Computed values

formula & symmetry & theory & density [g/cm³] & mean nearest-neighbour (NN) spacing [Å] & lattice parameter a [Å] & lattice parameter b [Å] & lattice parameter c [Å] & angle β between the conventional lattice vectors a and c [°] \\
\hline
IrCo$_2$PdSi$_4$ & Pm & DFT (PBEsol) & 8.535 & 2.310 & 5.316 & 3.210 & 6.031 & 90.85 \\